First-principles data

TASK predicts that TiNi2Cu (Pmmn) (with the a axis shorter than b) (remark: not checked against measurements) has a ballistic conductance per unit area across the (001) plane of 0.438 ×10¹⁵ S/m², a ballistic conductance per unit area across the (100) plane of 0.774 ×10¹⁵ S/m², a ballistic conductance per unit area across the (010) plane of 0.739 ×10¹⁵ S/m², a ballistic conductance per unit area across the (110) plane of 0.709 ×10¹⁵ S/m², a ballistic conductance per unit area across the (101) plane of 0.626 ×10¹⁵ S/m² and a ballistic conductance per unit area across the (011) plane of 0.558 ×10¹⁵ S/m².

HSE06 predicts that Sb on Y's site in YAl3N4 (Cm) (an ordered alloy) has a closest antimony–nitrogen distance, charge state +2 of 1.95 angstrom, an antimony displacement from the lattice site in the +2 charge state of 0.03 angstrom, a closest antimony–nitrogen distance, charge state +1 of 2.01 angstrom, an antimony displacement from the lattice site in the +1 charge state of 0.23 angstrom, a closest antimony–nitrogen distance, charge state 0 of 2.07 angstrom and an antimony displacement from the lattice site in the 0 charge state of 0.40 angstrom.

ωB97M-V/SMD//B3LYP-D4 gives the ethylenediamine-assisted hydrolysis of the Si–Si bond in the silicon cluster model Si(SiH<sub>3</sub>)(OH)<sub>2</sub>-SiH<sub>3</sub> in aqueous solution (with 3 extra explicit water molecules and 1 M etchant, via an associative route) (remark: this method missed its lab check; the change with temperature is unreliable) a Gibbs free energy barrier at 80 °C (largest rise from the reactants or any preceding minimum) of 64.1 kJ/mol and a decadic logarithm of the Eyring–Polanyi rate per bond in s⁻¹ at 80 °C with etchant at 1 mol dm⁻³ of 3.4.

HSE06-D3(BJ)//r2SCAN+rVV10 gives the reaction Al(NH3)2* + 3 F* → Al vacancy + AlF3(NH3)2(g) at a top Al atom (originally bonded to 4 F and 2 O) on amorphous AlOF (in a rebuilt form of the surface, 1.39 nm² cell) (remark: not checked against measurements; a state may be metastable; one site of one small amorphous model) a ΔE<sub>des</sub> of the etch product of 4.13 eV.

DD-RSH-CAM gives Zn<sub>Al</sub> in InAl<sub>7</sub>N<sub>8</sub> (Cm) (ordered alloy, Wyckoff position 4b, coordinated by 4 N at an average distance of 1.90 Å) (remark: a lower state may be missing; this method missed its lab check on levels) a ZPL energy for electron capture by the 0 charge state of 3.83 eV, a relaxation energy for electron capture in charge state 0 of 0.70 eV, a mean phonon energy of the q → q − 1 electron-capture transition with q = 0 of 65 meV, a S (Huang–Rhys, lower bound) for e⁻ capture at q = 0 of 10.8, a classical barrier for nonradiative electron capture in the 0 charge state of 3.46 eV and a vertical emission energy for radiative electron capture by the 0 state of 3.12 eV.

r2SCAN+rVV10 gives MeNH2 adsorbed on fluorinated monoclinic HfO2(-111), with 18.3 F per nm² (intact molecule, surface coverage 0.76 nm^-2) (remark: the surface is metastable, as it has a lower form; a bond of the surface opens) a slab deformation energy of 0.67 eV, an energy cost of distorting the adsorbate from its free geometry to its adsorbed geometry of 0.03 eV, an interaction energy (E<sub>int</sub>) of the distorted fragments, adsorbate and surface of -2.35 eV and a nonlocal vdW term of the adsorption energy of -0.28 eV.

PBE0-D3(BJ)//ωB97X-D3(BJ) gives the gas-phase dissociative electron attachment e⁻ + InMe2Br → InMeBr⁻ + CH3 (remark: not checked against measurements) a thermochemical onset at 0 K of 0.48 eV.

PW6B95-D3(BJ)//ωB97X-D3(BJ) gives the gas-phase reaction Si(CH3)3(N(CH3)2) + SiH3NHSiH3 → Si(CH3)3(N(SiH3)2) + HN(CH3)2 (second reactant: a molecular model of an imide bridge; surface modeled: silicon nitride) (remark: not checked against measurements) a H(TS) − H(separated reactants) at 298 K on the singlet (S = 0) surface of 95.1 kJ/mol.

r2SCAN on r2SCAN+rVV10 geometries gives a Cl atom (in AlClHO; bonded to Al) of the adsorbed product of the step O-AlMeCl* + H2O → O-AlCl(OH)* + CH4 (earlier: AlMe2Cl monomer binds at O-H and loses Me as CH4) on amorphous InGaZnO4 with 6.9 OH per nm² (coverage 0.86 per nm²) (remark: one small patch, and a learned potential made the glass; the surface is metastable, as it has a lower form; the product may have lower forms) an initial-state Bader charge of Cl (no core hole) of -0.83 e, a final-state Bader charge of Cl, including the core-hole charge of 0.03 e and a ΔN<sub>Bader</sub> of the adsorbate (core-hole state minus ground state, overestimates charge transfer) of 0.14.

RPBE on rescaled r2SCAN geometries gives a freestanding 2.12-nm-diameter nanowire oriented along the [2-1-10] direction of osmium (P6<sub>3</sub>/mmc) (69 atoms/cell, 300 K, I ∥ wire axis) (remark: not checked against measurements; the k-mesh may miscount a channel) a ballistic electrical conductance for a chemical potential shift of -0.2 eV of 53.8 G₀, a ballistic electrical conductance for a chemical potential shift of -0.1 eV of 54.7 G₀, a ballistic electrical conductance for a chemical potential shift of +0.1 eV of 55.5 G₀ and a ballistic electrical conductance for a chemical potential shift of +0.2 eV of 56.2 G₀.

CCSD(T)//ωB97X-D3(BJ) gives the gas-phase dissociation Al(NEt2) → Al + NEt2 (remark: not checked against measurements) a BDE(0 K) of 3.74 eV.

HSE06 on r2SCAN+rVV10 geometries gives antipolar orthorhombic (Pbca) ZrO2 with Y on 6.25% of the cation sites and compensating vacancies on 1.56% of the O sites, with the dopants filling adjacent cation planes in turn, normal to the polar phase's b axis (Zr<sub>30</sub>Y<sub>2</sub>O<sub>63</sub> supercell, zero stress) (remark: not checked against measurements) a relative energy with respect to the ferroelectric Pca2_1 phase of -4.9 meV per formula unit.

RPBE//r2SCAN+rVV10 predicts that the etch step *NbF3 + *F → NbF4(g) (the Nb is an adatom, and takes F from the terrace) on Nb(110) with 3.3×10¹⁴ F/cm² on its terrace (1.23 nm² supercell) (remark: not checked against measurements; the initial surface has a lower form; the open-shell product is less sure) has a ΔE<sub>rxn</sub> (to separated products) of 1.75 eV.

HSE06 predicts that O_i near the a-Al<sub>2</sub>O<sub>3</sub>/a-InGaZn<sub>4</sub>O<sub>7</sub> interface (7.0 Å into the amorphous InGaZn4O7 from interface 2, bonded to 1 In + 3 Zn at charge +2, bonded to 1 Ga + 2 In + 1 Zn at charge -2, Fermi level at the VBM of amorphous InGaZn4O7, against O2 molecules) (remark: one site in one model; the defect moves or rebonds away from this site; not converged with the cell's size; not checked against measurements) has a formation energy (q = -2) of 3.71 eV.

B2GP-PLYP-D3(BJ)//ωB97X-D3(BJ) predicts that the gas-phase dissociative electron attachment e⁻ + SiH(OH) → Si(OH) + H⁻ (remark: not checked against measurements) has a thermochemical onset at 0 K of 2.54 eV.

ωB97X-D3(BJ) predicts that gaseous RuH(CO)⁺ (triplet, cation of: carbonylhydridoruthenium) has a Hirshfeld partial charge on ruthenium of 0.82 e, a Hirshfeld partial charge on hydrogen of 0.02 e, a net Hirshfeld charge on coordinated CO of 0.15 e, a Hirshfeld spin population ρ<sub>spin</sub>(Ru) of 1.98, a Hirshfeld spin population ρ<sub>spin</sub>(H) of 0.01 and a Hirshfeld ρ<sub>s</sub>(CO ligand) of 0.01.

PBEsol + Landauer transport predicts that Cl substituting for Ni at the Σ3 (111)[1-10] symmetric tilt grain boundary in CsCl-type NiAl (7.04 solute atoms per nm²) (remark: the same calculation in r2SCAN missed its lab check on pure metals' clean boundaries; the solute changed the boundary's structure; the solute may have parted the grains; may not be converged) has an increase in resistance-area product over the clean boundary of 10.1 fΩ m², a specific resistance of 10.8 fΩ m², a mean electron reflection probability of 92.1 % and an area-normalized Landauer conductance of 0.08515 ×10¹⁵ S/m².

HSE06 predicts that L12 ScGa3 (Pm-3m) (r2SCAN structure) has a product of bulk resistivity and electron mean free path, ρ₀λ, for constant mean free path of 9.30 ×10⁻¹⁶ Ω m².

HSE06 on r2SCAN geometries predicts that an O atom (bonded to 3 In and 1 Ga; 2.94 Å from the defect) at an O vacancy (charge 0; the missing O was bonded to 2 In and 1 Ga; nearest metals Ga at 1.6 Å, In at 1.9 Å, In at 2.6 Å, In at 3.5 Å and In at 3.7 Å) in a-InGaZnO (In:Ga:Zn = 3:1:1) (remark: such values missed their lab check; a learned potential made the glass; it may ionize in a larger cell) has an electric quadrupole coupling constant C_Q of the O-17 nucleus of 4.08 MHz.

PBEsol predicts that the band of the twist of SiH2 bonded to two O (one mode per cell) at the reacting site after the step O-SiH2I* + H2O → O-SiH2(OH)* + HI (earlier: SiH2I2 binds at O-H and loses I as HI) on α-cristobalite SiO2(101) with 4.9 single silanols per nm² (1.6 nm² cell) (remark: not checked against measurements; the product may have lower forms) has an IR intensity per cell from the dynamic dipole normal to the surface of 3.4 km/mol.

RPBE + defect scattering theory gives Co<sub>Mo</sub> in molybdenum disilicide (I4/mmm) (remark: not checked against measurements; only the initial slope, as a whole at.% may add far less; it's magnetic in only some functionals) an isotropic average of the dilute-limit defect resistivity per at.% of 97.7 μΩ cm per at.%.

harmonic transition-state theory on rev-vdW-DF2 predicts that Nb(CH<sub>3</sub>)<sub>2</sub>Cl(ads) → Nb(CH<sub>3</sub>)<sub>2</sub>(ads) + Cl(ads) on Si-terminated NbSi<sub>2</sub>(10-12) (remark: this method missed its lab check on barriers; a bond is so stretched that an adsorbate may be little more than its pieces) has a log10 of the reverse rate coefficient in s⁻¹ per surface site at 300 °C, for unit coverages of the reacting species of 8.5.

transition-state theory on rev-vdW-DF2//r2SCAN+rVV10 gives the reaction Hf(NEtMe)4 → C12H31HfN4* + H* (by C-H scission; Hf(NEtMe)4 = tetrakis(ethylmethylamido)hafnium) at a full inhibitor layer of butanethiol (bound by BuSH → C4H9S* + ½ H2; 6.1 per nm²), less one molecule per cell, on bare Cu(111) slab (1.48 nm² surface unit cell, gas-phase pressure of 10 Pa) (remark: not checked against measurements; a surface atom is drawn up, over an unknown barrier; an unconfirmed saddle; with estimated vibrations) a log10 of the rate constant of the reverse reaction in s⁻¹ at 250 °C of 10.0.

harmonic transition-state theory on RPBE//rev-vdW-DF2 gives SiCl<sub>2</sub>I<sub>2</sub>* dissociation to SiClI<sub>2</sub>* + Cl* on the NiSi(111) surface exposing both Ni and Si (remark: a lower path, on which other bonds change too, may exist; only an estimate, as no saddle converged; the reactant is unbound in this method, so this means little) a log10(k<sub>f</sub>/s⁻¹) at 200 °C of 4.6, a log10(k<sub>f</sub>/s⁻¹) at 300 °C of 5.9 and a log10(k<sub>f</sub>/s⁻¹) at 400 °C of 6.9.

r2SCAN+rVV10 predicts that free-standing h-BN monolayer with one B vacancy and one Ag adatom, at 6% biaxial tensile strain (remark: this method missed its lab check) has a maximum binding energy over all sites, relative to the free atom (positive = bound) of 4.19 eV, a ΔE<sub>TS</sub> for atom permeation, referenced to the gas-phase atom of -3.55 eV, an energy relative to bulk Ag at its deepest site of -1.02 eV, a transition-state energy of through-layer migration, bulk silver as reference of -0.38 eV, an energy of the lowest-energy site referenced to the adatom on the pristine sheet of -3.85 eV and a saddle-point energy for permeation through the sheet, relative to an adatom on the pristine sheet of -3.21 eV.

B2GP-PLYP-D3(BJ)//ωB97X-D3(BJ) predicts that the gas-phase dissociative ionization e⁻ + Ge(OH)(dmap) → Ge(OH)⁺ + dmap + 2 e⁻ (dmap: 1-dimethylamino-2-propoxo) (remark: not checked against measurements) has a thermochemical onset at 0 K of 11.47 eV.

PBEsol + Boltzmann transport predicts that Zr<sub>2</sub>Al (I4/mcm) (remark: the same calculation in r2SCAN missed its lab check; the mean free path is too short for Boltzmann transport to be reliable) has an electrical resistivity due to phonon scattering at 295 K, current along a of 60.4 μΩ·cm, a phonon-limited electrical resistivity along c at 295 K of 36.1 μΩ·cm and an average electrical resistivity over crystal directions at 295 K, phonon scattering only of 49.3 μΩ·cm.

r2SCAN+rVV10//rev-vdW-DF2 gives the reaction AlHI* → AlH* + I* on Al-terminated θ-CuAl2(001) (remark: this method puts whole depositions too far uphill) a ΔE of reaction with adsorbates at infinite separation of -0.11 eV.

RPBE//rev-vdW-DF2 predicts that surface decomposition of SiCl<sub>3</sub>I* to SiCl<sub>2</sub>I* + Cl* on the Si termination of TiSi<sub>2</sub>(111) in the C54 phase (remark: not checked against measurements) has a ΔE of reaction with adsorbates at infinite separation of -0.44 eV.

PBE0-D3(BJ)//ωB97X-D3(BJ) predicts that gaseous Fe(C2H4)(CO)3⁺ (quartet, cation of: tricarbonyl(ethylene)iron) (remark: a ground state's spin is unsure) has a relative electronic energy of the doublet state (quartet = 0) of 0.06 eV.

HSE06 gives t-phase Hf<sub>0.5</sub>Zr<sub>0.5</sub>O<sub>2</sub> (P42/nmc) with 12.5% Yb (cation-site basis) and 3.12% compensating O vacancies (O-site basis) (zero external stress, random alloy modelled by one Hf<sub>14</sub>Zr<sub>14</sub>Yb<sub>4</sub>O<sub>62</sub> SQS) (remark: not checked against measurements; the tetragonal cell is distorted, and is tetragonal only on average) a minimum pseudocubic lattice parameter of 5.105 angstrom, a b<sub>pc</sub> (a<sub>pc</sub> ≤ b<sub>pc</sub> ≤ c<sub>pc</sub>) of 5.108 angstrom and a max(a<sub>pc</sub>, b<sub>pc</sub>, c<sub>pc</sub>) of 5.139 angstrom.

LDA gives aluminum and tantalum co-doped tetragonal-phase Hf<sub>0.5</sub>Zr<sub>0.5</sub>O<sub>2</sub> (P42/nmc), at 6.25% and 6.25% of cation sites, respectively (Hf<sub>14</sub>Zr<sub>14</sub>Al<sub>2</sub>Ta<sub>2</sub>O<sub>64</sub> SQS supercell, one configuration, matched to the polar phase's (001) plane at -2% biaxial strain, own lowest-energy orientation) (remark: not checked against measurements; the tetragonal cell is distorted, and is tetragonal only on average) a tr(ε<sub>∞</sub>)/3 of 5.25.